Simulation summary

- Se4Sn2Sr (No. 43): revPBE (remark: it relaxed far from the starting structure) formation enthalpy -0.8 eV per atom
- C15 LuRh2 (Fd-3m): AM05 formation enthalpy -0.7 eV per atom